Computed values

| Formula | Space group | Case | Method | Result |
|---|---|---|---|---|
| ZrTa₂WC₄ | - | thin film exposing the (112̄0) face, thickness ≈ 8 Å | HSE | density of states within about 0.2 eV of the Fermi level 0.301 states/eV per atom |
| AuIn | - | thin film exposing the (001) face, around 13 angstroms thick, outermost indium swapped out for silver | HISS+SOC | density of states within about 0.2 eV of the Fermi level 0.251 states/eV per atom |
| Y₄SeS₂ | R3̄m, No. 166 | - | GGA-PBEsol | density of states within about 0.2 eV of the Fermi level 0.563 states/eV per atom; shear modulus (Hill average) 37.90 GPa; Young's modulus (Hill average) 97.90 GPa; elastic constant C11 138.4 GPa; elastic constant C12 32.90 GPa; elastic constant C13 59.09 GPa |
| (112̄0) SrCaAu₂Ga₂ surface | P3̄m1, No. 164 | film thickness 9.1 Å | HISS | density of states within about 0.2 eV of the Fermi level 0.469 states/eV per atom |
| (112̄0) Zr₆InC surface | R3̄, No. 148 | film thickness 4.3 Å | r²SCAN+SOC | density of states within about 0.2 eV of the Fermi level 0.926 states/eV per atom |
| δ-Pd₂Al₃ | - | - | HSE | density of states within about 0.2 eV of the Fermi level 0.195 states/eV per atom |
| Cr2As | P4/nmm | (001) surface, 12.4 Å film | TASK | density of states within about 0.2 eV of the Fermi level 0.932 states/eV per atom; spin polarisation near the Fermi level 46.52 %; largest spin moment on one atom 3.620 μB |
| CaLaCuGa | F-43m | (110) surface, 5.1 Å film | HSE | density of states within about 0.2 eV of the Fermi level 0.713 states/eV per atom |